RPBE gives Si at the Σ7 (321) symmetric tilt boundary with a [-111] tilt axis in fcc rhodium (with 1.23 solute atoms per square nanometre) (remark: the same calculation in r2SCAN missed its lab check) a segregation energy at the most favorable segregation site, referenced to the lowest-energy bulk Rh site (negative means segregation is favorable) of -0.85 eV.
RPBE gives O diffusion along the coincidence interface of Rh(111) with Ti-terminated TiN(111) (matched at 16:13 surface cells, rotated by 13.9°, TiN strained by -0.4% and -0.4%) (remark: the same calculation in r2SCAN missed its lab check; an idealized interface) a segregation energy relative to the most stable site in bulk Rh (negative = favourable) of -2.61 eV.